Within r2SCAN+rVV10, the band of the antisymmetric C-H stretch of CH3 bonded to N (the lower in wavenumber of 2 such; 3 modes per cell) at the reacting site after the step O-Hf(C5H5)(NMe2)2* → O-HfH(C5H5)(NMe2)* + MeN=CH2 (earlier: HfCp(NMe2)3 binds at O-H and loses NMe2 as HNMe2) on α-cristobalite SiO2(101) with 4.9 single silanols per nm² (1.6 nm² cell) (remark: the product may have lower forms) is found to have an average bond length for the stretching mode of 1.099 Å and a bond-projected interatomic force constant in Cartesian coordinates of 28.2 eV/Å². Within r2SCAN+rVV10, the band of the symmetric N-H stretch of NH2 bonded to Si (4 modes per cell) at the reacting site before the step N-H* + HfCl4 → N-HfCl3* + HCl on Si(100)-(2×1) surface made up of H–Si–Si–NH$_{2}$ dimers with all NH$_{2}$ groups on one side of the row (1.2 nm² cell) is found to have an average bond length for the stretching mode of 1.014 Å and a bond-projected interatomic force constant in Cartesian coordinates of 41.3 eV/Å². Within r2SCAN+rVV10, the band of the Mo-N stretch of N bonded to Mo and Si (mixed with the twist of NH2 bonded to two Si; one mode per cell) at the reacting site before the step N-MoCl4* + NH3 → N-MoCl3(NH2)* + HCl (earlier: MoCl5 binds at N-H and loses Cl as HCl; one surface proton had also moved) on β-Si3N4(0001) with 6.0 NH2 and 6.0 NH per nm² (1.5 nm² cell) is found to have an average bond length for the stretching mode of 1.722 Å, a bond-projected interatomic force constant in Cartesian coordinates of 40.8 eV/Å² and a contribution of the assigned motion to the band of 40 %.